DFT results

crystal & system & method & remark & result \\
\hline
reaction of HCl with SiH(OSiH3)3 in water to give H2 and SiCl(OSiH3)3 & undissociated species, c = 1 mol/L, pure H2O as implicit solvent only & PBE0-D3(BJ)/SMD//B3LYP-D4 & checked against only a few measurements & free-energy change ΔG from reactants to products at 25 °C -73.6 kJ mol⁻¹ \\
the aqueous reaction CH3COOH + SiF2(OH)(OSiH3) → SiF2(OH)(OC(O)(CH3)) + SiH3(OH) & undissociated molecules at 1 mol/L in pure water, no explicit solvent & r2SCAN-D4/SMD//B3LYP-D4 & checked against only a few measurements & free-energy change ΔG from reactants to products at 25 °C 34.0 kJ mol⁻¹ \\
solution-phase reaction Si(OH)3(OSi(OH)3) + H3PO4 = Si(OH)3(OP(O)(OH)2) + Si(OH)4 (as written, in water) & undissociated species, c = 1 mol/L, pure H2O as implicit solvent only & ωB97M-V/SMD//B3LYP-D4 & checked against only a few measurements & free-energy change ΔG from reactants to products at 25 °C 7.5 kJ mol⁻¹; Eel(products) − Eel(reactants) 7.2 kJ mol⁻¹ \\
the aqueous reaction HF + SiF3(OP(O)(OH)2) → SiF4 + H3PO4 & undissociated molecules at 1 mol/L in pure water, no explicit solvent & ωB97M-V/SMD//B3LYP-D4 & checked against only a few measurements; the continuum hydrates HF too weakly & free-energy change ΔG from reactants to products at 25 °C -36.2 kJ mol⁻¹; Eel(products) − Eel(reactants) -29.7 kJ mol⁻¹ \\
the aqueous reaction HF + Si(OH)3(GeH3) → SiF(OH)3 + GeH4 & undissociated molecules at 1 mol/L in pure water, no explicit solvent & LC-ωPBE-D3(BJ)/SMD//B3LYP-D4 & checked against only a few measurements; the continuum hydrates HF too weakly & free-energy change ΔG from reactants to products at 25 °C -136.2 kJ mol⁻¹ \\
reaction of H2O with GeH2F(GeH3) in water to give H2 and GeHF(OH)(GeH3) & undissociated species, c = 1 mol/L, pure H2O as implicit solvent only & PBE0-D3(BJ)/SMD//B3LYP-D4 & checked against only a few measurements & free-energy change ΔG from reactants to products at 25 °C -12.8 kJ mol⁻¹ \\
the aqueous reaction H2O + SiCl(OH)2(NHSiH3) → SiH3(NH2) + SiCl(OH)3 & undissociated molecules at 1 mol/L in pure water, no explicit solvent & LC-ωPBE-D3(BJ)/SMD//B3LYP-D4 & checked against only a few measurements & free-energy change ΔG from reactants to products at 25 °C -29.9 kJ mol⁻¹ \\
the aqueous reaction H2O2 + H16Si10 (SMILES [SiH2]1[SiH]2[SiH2][SiH]3[SiH2][SiH]1[SiH2][SiH]([SiH2]2)[SiH2]3) → H2O + H16OSi10 (SMILES O[Si]12[SiH2][SiH]3[SiH2][SiH]([SiH2][SiH]([SiH2]3)[SiH2]1)[SiH2]2) & undissociated molecules at 1 mol/L in pure water, no explicit solvent & ωB97M-V/SMD//B3LYP-D4 & checked against only a few measurements & free-energy change ΔG from reactants to products at 25 °C -394.9 kJ mol⁻¹; Eel(products) − Eel(reactants) -412.1 kJ mol⁻¹ \\
aqueous reaction H2O + Al(OH)2(OAl(OH)2(H2O))(H2O) → Al(OH)3(H2O) + Al(OH)3(H2O) & undissociated species, c = 1 mol/L, pure H2O as implicit solvent only & LC-ωPBE-D3(BJ)/SMD//B3LYP-D4 & checked against only a few measurements & free-energy change ΔG from reactants to products at 25 °C 40.5 kJ mol⁻¹ \\
solution-phase process Si(NH2)3(N(SiH3)2) + H2O → Si(OH)(NH2)3 + SiH3(NHSiH3) (solvent: water) & undissociated species, c = 1 mol/L, pure H2O as implicit solvent only & LC-ωPBE-D3(BJ)/SMD//B3LYP-D4 & checked against only a few measurements & free-energy change ΔG from reactants to products at 25 °C -33.3 kJ mol⁻¹ \\
the aqueous reaction HOCl + GeH2(GeH3)2 → HCl + GeH(OH)(GeH3)2 & undissociated molecules at 1 mol/L in pure water, no explicit solvent & ωB97M-V/C-PCM//B3LYP-D4 & checked against only a few measurements & free-energy change ΔG from reactants to products at 25 °C -260.5 kJ mol⁻¹ \\
the aqueous reaction HF + H10N6Si4 (SMILES N1[SiH]2N[SiH]3N[SiH]1N[SiH](N2)N3) → H11FN6Si4 (SMILES N[SiH]1N[SiH]2N[SiH](F)N[SiH](N1)N2) & undissociated molecules at 1 mol/L in pure water, no explicit solvent & r2SCAN-D4/SMD//B3LYP-D4 & checked against only a few measurements; the continuum hydrates HF too weakly & free-energy change ΔG from reactants to products at 25 °C -146.1 kJ mol⁻¹ \\